DFT results

PBEsol on r2SCAN geometries run on Ti2N (P42/mnm), vacancy-mediated Mn diffusion, substituting for Ti, as a complex with a vacant Ti site (remark: the same calculation in r2SCAN missed its lab check) finished: Q at fixed vacancy concentration = 1.97 eV
DFT-r2SCAN run on AlAs, arsenic–aluminum divacancy (V(As)–V(Al)), most stable configuration of each charge state (remark: not checked against measurements) finished: P_min (q = 0), lowest principal value of the elastic dipole tensor Pij (P > 0 for expansion) = -3.1 eV, second-largest principal component of the elastic dipole tensor for charge state 0 (positive if the defect expands the lattice) = 1.7 eV, elastic dipole tensor, max. principal value (q = 0, > 0 for expansion) = 1.7 eV
r2SCAN+rVV10 run on (0001)-oriented β-Si3N4 with surface concentrations of 6.0 × 10¹⁴ NH2/cm² and 6.0 × 10¹⁴ NH/cm², Si atom (bonded to 2 F, and to N of the surface) of intact adsorbed SiF2, surface coverage 0.67 nm⁻² (remark: at best metastable, as a reacted form is lower) finished: Si-F bond length (min) = 1.64 Å, longest Si-F bond distance = 1.66 Å, adsorbate–surface Si–N bond length = 1.97 Å, z coordinate relative to the highest non-hydrogen atom of the slab without adsorbate = 1.7 Å
DFT-r2SCAN run on Ge (P63/mmc), (11-20) PSF, fault vector 1/2[1-101], fault spacing 30 Å (remark: not checked against measurements) finished: calculated band gap of the unfaulted crystal = 0.097 eV
DFT-PBEsol run on rutile TiO2 with 2 Ga for Ti and 1 O vacancy in 8 formula units, lowest arrangement found, (001) film at +2% biaxial strain, space group P1, the ideal rutile cell's axes a ≤ b (remark: the same calculation in PBEsol on the r2SCAN+rVV10 structure missed its lab check) finished: clamped-ion permittivity ε∞,a = 5.70, ε^∞_bb = 5.86, optical dielectric constant along the c axis = 6.82
PBEsol ΔSCF on r2SCAN geometries run on alpha-quartz SiO2, F–S complex (F(i)–S(O)), charge +1, atom: S with 1 F at 1.63 Å and 2 Si at 2.22 to 2.23 Å, part of the defect (remark: such values missed their lab check, which had only other elements; less sure, as charge may have moved towards the hole) finished: S 2p core-level shift with respect to S_O in the 0 charge state = 4.32 eV
transition-state theory on optB88-vdW//r2SCAN+rVV10 run on bare (0001) face of ruthenium, reaction Hf(NMe2)4 → C8H23HfN4* + H* (by C-H scission; Hf(NMe2)4 = tetrakis(dimethylamido)hafnium) at a full inhibitor layer of trimethoxy(propyl)silane (bound by Si(nPr)(OMe)3 → SiC6H15O3* + ½ H2; 1.9 per nm²), less one molecule per cell,, 1.57 nm² slab cell, gas phase at 10 Pa (remark: not checked against measurements; an unconfirmed saddle; assumes that the H is carried off; with estimated vibrations) finished: log10(net TOF / s⁻¹) at 150 °C, without competing reactions = 4.1, log10(net TOF / s⁻¹) at 250 °C, without competing reactions = 4.1, log10(net TOF / s⁻¹) at 350 °C, without competing reactions = 4.0
r2SCAN-D4//ωB97X-D3(BJ) run on gas-phase dissociative ionization e⁻ + Hf(NMe2)3(OEt) → Hf(NMe2)3⁺ + OEt + 2 e⁻ (remark: not checked against measurements; a structure keeps a stray imaginary mode) finished: thermochemical threshold Eth(0 K) = 10.27 eV
r2SCAN on r2SCAN+rVV10 geometries run on bare Mo(110), C atom (bonded to H and 2 C, and to 2 Mo of the surface) of intact adsorbed aniline, coverage 0.89 per nm² finished: net Bader charge of the carbon atom in the ground state = -0.27 e, q_Bader(C) with the core hole (hole charge included) = -1.22 e, increase in the adsorbate's Bader electron population with the core hole (an overestimate of the charge transfer) = 0.82
r2SCAN+rVV10 run on (001)-(2×1) surface of Si, clean away from the reaction site, reaction GeH2* → GeH* + H* (decomposition of an adsorbed fragment; the group's H moves to a surface Si atom that is two bonds from its site) bridging the two atoms of one dimer (Si and Si), surface cell area 2.36 nm² finished: R(H-Si) in the transition-state geometry, new bond = 1.73 Å, R(Ge-H) in the transition-state geometry, bond broken = 1.95 Å, lower limit of the transition-state imaginary frequency = 796 cm-1
r2SCAN + transition-state theory with r2SCAN vibrations run on Al3Ti (I4/mmm), complex of one Ti atom on an Al site and one Al vacancy, D0_22 structure (remark: this method missed its lab check on diffusion in compounds; its lowest form is Ti vacancy plus 2 × Ti on Al's site; uses lower magnetic states in which it wasn't relaxed) finished: base-10 logarithm of the point-defect diffusivity (cm²/s) at 300 °C for migration within the basal plane = -15.7
transition-state theory on optB88-vdW//r2SCAN+rVV10 run on amorphous Al2O3 surface bearing 7.2 OH groups per nm², trimethylaluminium adsorbed on a full inhibitor layer of bis(dimethylamino)dimethylsilane (bound by SiMe2(NMe2)2 + H* → SiC4H12N* + C2H7N; 1.8 per nm²), 1.11 nm² slab cell, gas phase at 10 Pa (remark: not checked against measurements; one patch of a glass that a learned potential made; the slab has a lower form; with estimated vibrations) finished: log₁₀ of the equilibrium fractional surface coverage of the undissociated molecule at 250 °C, reactions excluded = -0.1